clean amorphous InGaZnO4 surface, reaction AlCl3 → AlCl2* + Cl* (dissociative adsorption), cell area 1.16 nm²; r²SCAN+rVV10 (remark: one patch of a glass that a learned potential made); ZPE correction to the activation energy relative to the adsorbed state -0.01 eV; ZPE correction to the TS energy (relative to separated reactants) 0.03 eV; ZPE contribution to the adsorption energy of the intact reactant 0.04 eV; zero-point correction to the reaction energy (from the separated reactants to the product) 0.05 eV
hydrogen-passivated Si0.5Ge0.5(100)-2×1 surface with a single H bonded to every dimer atom, etch step (*Ge)2(*GeH)Si(OH) + H2O(g) + H2O(g) → (*Ge)(*GeH)Si(OH)2 + *GeH + H2O(g) (H2O breaking the Si-Ge back bond, with a second H2O as the proton's relay), Si site with initial bond lengths Si-O 1.66 Å and Si-Ge 2.39, 2.39, 2.46 Å, breaking the 2.39 Å bond, 1.22 nm² cell; r²SCAN+rVV10 (remark: one random arrangement of the alloy); zero-point energy correction to the barrier relative to the adsorbed reactant -0.14 eV; zero-point energy correction to the TS energy with respect to the isolated reactants 0.06 eV; zero-point vibrational energy (ZPVE) correction to the coadsorption energy of the two unreacted molecules 0.20 eV; zero-point correction ΔE_ZPE to the energy of reaction from isolated reactants to isolated products 0.01 eV